First-principles data

hybrid DFT (HSE06) gives the (010) surface of Hg₂Se₃Te₂Zn₃ [Cm, No. 8] (6.3 Å film) an electron affinity of 3.77 eV.